Calculations on a free-standing 2.99 nm thick (0001) film of Ru (P63/mmc) (14 atomic layers, with 7.9 N atoms/nm² adsorbed in an ordered layer on the top face, 300 K, current along [1-100]) with RPBE on rescaled r2SCAN geometries (remark: not checked against measurements) yield a Sharvin conductance per unit width of 50.7 G₀/nm, a specific ballistic conductance G_b/A of 1.30 ×10¹⁵ S/m², a ratio of ballistic conductance per cross-sectional area to that of the bulk of 0.942, a conductivity normalised by its bulk value at the same constant τ of 0.717 and a ballistic conductance ratio G/G_clean (same crystallographic direction) of 0.900.